Computed values

With transition-state theory on r2SCAN+rVV10, we obtain for the reaction HfCp(NMe2)3 → C11H22HfN3* + H* (by C-H scission; HfCp(NMe2)3 = (cyclopentadienyl)tris(dimethylamido)hafnium) at a full inhibitor layer of 1-octanethiol (bound by OctSH → C8H17S* + ½ H2; 5.7 per nm²) on pristine Ru(0001) (A = 1.57 nm², P = 10 Pa) (remark: not checked against measurements; from a constrained structure, not a true saddle; the inhibitors move aside, over an unknown barrier; with estimated vibrations) an Arrhenius activation energy of the reaction from the adsorbed state at 250 °C of 7.25 eV, a log₁₀ of the Arrhenius prefactor for the surface reaction starting from the adsorbed state, in s⁻¹, at 250 °C of 8.4, a decadic logarithm of the rate coefficient in s⁻¹ for reaction out of the adsorbed state at 250 °C of -61.4 and a log10 of the probability of reaction per gas-surface collision at 250 °C of -76.6.

Calculations on the reaction Ru(EtCp)2 → C14H17Ru* + H* (by C-H scission; Ru(EtCp)2 = bis(ethylcyclopentadienyl)ruthenium) at a full inhibitor layer of 1,2-ethanedithiol (bound by ethanedithiol → C2H5S2* + ½ H2; 6.1 per nm²), less one molecule per cell, on pristine Cu(111) (A = 1.48 nm², P = 10 Pa) with transition-state theory on optB88-vdW//r2SCAN+rVV10 (remark: not checked against measurements; the inhibitors move aside, over an unknown barrier; the reference layer relaxed to a lower form; with estimated vibrations) yield an Arrhenius activation energy of the reaction from the adsorbed state at 250 °C of 1.72 eV, a decadic logarithm of the rate coefficient in s⁻¹ for reaction out of the adsorbed state at 250 °C of -2.7, a log10 of the reverse rate constant in s⁻¹ at 250 °C of 11.3 and a log10 of the probability of reaction per gas-surface collision at 250 °C of -11.9.

With transition-state theory on r2SCAN+rVV10, we obtain for the reaction MoCl5 → MoCl4* + Cl* at a full inhibitor layer of acetone (bound by acetone → C3H5O* + ½ H2; 3.4 per nm²), less one molecule per cell, on bare TiN(100) (1.78 nm² cell, gas at 10 Pa) (remark: not checked against measurements; from a constrained structure, not a true saddle; with estimated vibrations) an Arrhenius activation energy of the reaction from the adsorbed state at 400 °C of 1.00 eV, a log₁₀ of the Arrhenius prefactor for the surface reaction starting from the adsorbed state, in s⁻¹, at 400 °C of 13.2, a decadic logarithm of the rate coefficient in s⁻¹ for reaction out of the adsorbed state at 400 °C of 5.7, a log10 of the reverse rate constant in s⁻¹ at 400 °C of 12.0 and a log10 of the forward rate per site in s⁻¹ at 400 °C, ignoring the reverse reaction of 4.1.

With transition-state theory on r2SCAN+rVV10, we obtain for the reaction N-H* + RuCp2 → N-Ru(C5H5)* + CpH (RuCp2 = bis(cyclopentadienyl)ruthenium) on (101) surface of α-cristobalite SiO₂ at a coverage of 4.9 NH₂ nm⁻² (A = 1.63 nm², P = 10 Pa) (remark: this method missed its lab check on sticking probabilities; a higher saddle may lie on the way; the slab has a lower form; the surface is metastable, as it has a lower form) an Arrhenius activation energy of the reaction from the adsorbed state at 250 °C of 2.37 eV, a log₁₀ of the Arrhenius prefactor for the surface reaction starting from the adsorbed state, in s⁻¹, at 250 °C of 12.2, a decadic logarithm of the rate coefficient in s⁻¹ for reaction out of the adsorbed state at 250 °C of -10.7, a log10 of the reverse rate constant in s⁻¹ at 250 °C of 8.0 and a log10 of the probability of reaction per gas-surface collision at 250 °C of -21.1.

Calculations on the reaction MoCl5 → MoCl4* + Cl* at a full inhibitor layer of butanethiol (bound by BuSH → C4H9S* + ½ H2; 5.4 per nm²), less one molecule per cell, on pristine Pt(111) (A = 1.67 nm², P = 10 Pa) with transition-state theory on r2SCAN+rVV10 (remark: not checked against measurements; from a constrained structure, not a true saddle; the inhibitors move aside, over an unknown barrier; with estimated vibrations) yield an Arrhenius activation energy of the reaction from the adsorbed state at 400 °C of 0.80 eV, a log₁₀ of the Arrhenius prefactor for the surface reaction starting from the adsorbed state, in s⁻¹, at 400 °C of 13.2, a decadic logarithm of the rate coefficient in s⁻¹ for reaction out of the adsorbed state at 400 °C of 7.2, a log10 of the reverse rate constant in s⁻¹ at 400 °C of 7.3 and a log10 of the forward rate per site in s⁻¹ at 400 °C, ignoring the reverse reaction of 4.1.

Calculations on the reaction [C6H6N]H* + Ru(EtCp)2 → [C6H6N]Ru(EtCp)* + EtCpH (Ru(EtCp)2 = bis(ethylcyclopentadienyl)ruthenium) at a full inhibitor layer of aniline (bound by aniline → aniline*; 3.3 per nm²), less one molecule per cell, on amorphous HfO₂ with 6.7 × 10¹⁴ F atoms/cm² (A = 1.19 nm², P = 10 Pa) with transition-state theory on optB88-vdW//r2SCAN+rVV10 (remark: not checked against measurements; an unconfirmed saddle; one patch of a glass that a learned potential made; other bonds change too; the slab has a lower form; with estimated vibrations) yield an Arrhenius activation energy of the reaction from the adsorbed state at 250 °C of 2.94 eV, a decadic logarithm of the rate coefficient in s⁻¹ for reaction out of the adsorbed state at 250 °C of -15.0, a log10 of the reverse rate constant in s⁻¹ at 250 °C of 4.4 and a log10 of the probability of reaction per gas-surface collision at 250 °C of -21.2.

Calculations on the reaction Ru(C6H6)(chd·H)* + H2 → Ru(chd·H)(H2)* + C6H6 on amorphous MoO3 with 4.1 OH per nm² (a model of molybdenum's native oxide), carrying the product of O-H* + Ru(C6H6)(chd) → O-Ru(C6H6)(chd·H)* (1.46 nm² cell, gas at 10 Pa) with transition-state theory on rev-vdW-DF2//r2SCAN+rVV10 (remark: not checked against measurements; a lower path may exist; from a constrained structure, not a true saddle; its electronic state is in doubt; one patch of a glass that a learned potential made; the precursor's own reaction is doubtful; with estimated vibrations) yield an Arrhenius activation energy of the reaction from the adsorbed state at 250 °C of 1.54 eV, a decadic logarithm of the rate coefficient in s⁻¹ for reaction out of the adsorbed state at 250 °C of -3.4 and a log10 of the probability of reaction per gas-surface collision at 250 °C of -16.7.

With transition-state theory on r2SCAN+rVV10, we obtain for the reaction Hf(MeCp)2Me2 → C14H19Hf* + H* (by C-H scission; Hf(MeCp)2Me2 = dimethylbis(methylcyclopentadienyl)hafnium) at a full inhibitor layer of bis(dimethylamino)dimethylsilane (bound by SiMe2(NMe2)2 → SiC4H12N* + C2H6N*; 1.3 per nm²), less one molecule per cell, on pristine W(110) (A = 1.48 nm², P = 10 Pa) (remark: not checked against measurements; a higher saddle may lie on the way; with estimated vibrations) an Arrhenius activation energy of the reaction from the adsorbed state at 250 °C of 0.22 eV, a log₁₀ of the Arrhenius prefactor for the surface reaction starting from the adsorbed state, in s⁻¹, at 250 °C of 13.1, a decadic logarithm of the rate coefficient in s⁻¹ for reaction out of the adsorbed state at 250 °C of 11.0, a log10 of the reverse rate constant in s⁻¹ at 250 °C of 2.8 and a log10 of the probability of reaction per gas-surface collision at 250 °C of 0.0.

With transition-state theory on ωB97M-V//r2SCAN+rVV10, we obtain for the reaction Ru(acac)(CO)2* + H2 → RuH(CO)2* + Hacac on amorphous Si3N4 with 4.3 NH2 and 4.3 NH per nm², carrying the product of N-H* + Ru(acac)2(CO)2 → N-Ru(acac)(CO)2* + Hacac (A = 2.33 nm², P = 10 Pa) (remark: not checked against measurements; its edge-sharing tetrahedra may be unusually reactive; one patch of a glass that a learned potential made; the precursor's own reaction is doubtful; the slab has a lower form) an Arrhenius activation energy of the reaction from the adsorbed state at 250 °C of 1.21 eV, a decadic logarithm of the rate coefficient in s⁻¹ for reaction out of the adsorbed state at 250 °C of 0.9, a log10 of the reverse rate constant in s⁻¹ at 250 °C of 6.4 and a log10 of the probability of reaction per gas-surface collision at 250 °C of -9.5.

Calculations on the reaction O-H* + Mo(NtBu)2(NMe2)2 → O-Mo(NtBu)2(NMe2)* + HNMe2 (Mo(NtBu)2(NMe2)2 = bis(tert-butylimido)bis(dimethylamido)molybdenum) on model Ru native oxide: disordered RuO₂ overlayer on Ru(0001), 3.8 OH per nm² (A = 1.57 nm², P = 10 Pa) with transition-state theory on r2SCAN+rVV10 (remark: this method missed its lab check on sticking probabilities; a lower path may exist; includes a change of the surface's moments; one patch of a glass that a learned potential made) yield an Arrhenius activation energy of the reaction from the adsorbed state at 250 °C of 0.70 eV, a log₁₀ of the Arrhenius prefactor for the surface reaction starting from the adsorbed state, in s⁻¹, at 250 °C of 12.8 and a decadic logarithm of the rate coefficient in s⁻¹ for reaction out of the adsorbed state at 250 °C of 6.0.

Calculations on the reaction butanal → butanal* (bound by its C and its O, with one of the surface's OH pulled off it and onto the C) on Cu2O(100) with 5.6 bridging OH per nm² (a model of copper's native oxide) (1.43 nm² cell, gas at 10 Pa) with transition-state theory on rev-vdW-DF2//r2SCAN+rVV10 (remark: this method missed its lab check on sticking probabilities) yield an Arrhenius activation energy of the reaction from the adsorbed state at 250 °C of 0.84 eV, a decadic logarithm of the rate coefficient in s⁻¹ for reaction out of the adsorbed state at 250 °C of 3.7, a log10 of the reverse rate constant in s⁻¹ at 250 °C of 5.0 and a log10 of the forward rate per site in s⁻¹ at 250 °C, ignoring the reverse reaction of -3.7.

With transition-state theory on rev-vdW-DF2//r2SCAN+rVV10, we obtain for the reaction [C4H10O3P]* + HfCl4 → Cl* + [C4H10O3P]HfCl3* at a full inhibitor layer of butylphosphonic acid (bound by BuPO3H2 → PC4H10O3* + ½ H2; 5.4 per nm²), less one molecule per cell, on pristine Co(0001) (A = 1.47 nm², P = 10 Pa) (remark: not checked against measurements; from a constrained structure, not a true saddle; the top may be a constrained point on the way into the layer; with estimated vibrations) an Arrhenius activation energy of the reaction from the adsorbed state at 250 °C of 0.86 eV, a decadic logarithm of the rate coefficient in s⁻¹ for reaction out of the adsorbed state at 250 °C of 3.8, a log10 of the reverse rate constant in s⁻¹ at 250 °C of -0.4 and a log10 of the forward rate per site in s⁻¹ at 250 °C, ignoring the reverse reaction of -5.0.